DFT results

Formula	Space group	System	Method	Remark	E_form (EF at midgap) [eV]
ordered Ga0.875Al0.125Sb	F-43m	Si-on-Al substitution, in the growth that favours it most	r²SCAN+rVV10 with HSE06 band edges	-	0.73
CsTaB2O6	Pmn21	F-on-O substitution, site 2a at 0 0.04 0.38, in the growth that favours it most	r²SCAN with HSE06 band edges	further charges may be stable	-1.48